La₂PtRh₃Si₄ [P4̄m2] by DFT-r2SCAN -> heat of formation -1.08 eV/atom